According to DD-PBE0 on HSE06 geometries, N on O's site in rutile SnO2 in P42/mnm (charge +3, spin 1, about C1 symmetry, nucleus: O with 3 Sn at 2.05 to 2.09 Å, 2.55 Å from the atom with the most spin) (remark: this charge is never the stable one) has an isotropic ¹⁷O HFCC of -8.03 MHz, a ¹⁷O anisotropic hfi parameter (A∥ − a)/2 of -4.59 MHz, an eQV_zz/h at the ¹⁷O nucleus of 6.52 MHz and a site spin magnetisation (Voronoi-cell integration) of 0.050 electrons.

At the rev-vdW-DF2 level, the surface step SiI* + H* → HI* + Si* over Si-terminated NbSi2(10-12) (remark: not checked against measurements; a pose with a barely broken bond is lower) shows an energy of reaction with all species adsorbed separately of 1.52 eV.

According to RPBE//rev-vdW-DF2, the reaction Al(CH3)* → Al* + CH3* on Al-terminated γ-TiAl(110) (remark: may include the slab's own magnetism) has a barrier height from the adsorbed reactant to the transition state of 1.28 eV.

According to transition-state theory on rev-vdW-DF2//r2SCAN+rVV10, the reaction MoCl5 → MoCl4* + Cl* at a full inhibitor layer of butanal (bound by butanal → C4H7O* + H*; 3.8 per nm²), less one molecule per cell, on pristine C54-TiSi2(001) (1.57 nm² supercell, gas pressure 10 Pa) (remark: not checked against measurements; an unconfirmed saddle; other bonds change too; the inhibitors move aside, over an unknown barrier; the slab has a lower form; with estimated vibrations) has a log10(net TOF / s⁻¹) at 250 °C, without competing reactions of 4.1, a log10(net TOF / s⁻¹) at 400 °C, without competing reactions of 4.1 and a log10(net TOF / s⁻¹) at 550 °C, without competing reactions of 4.0.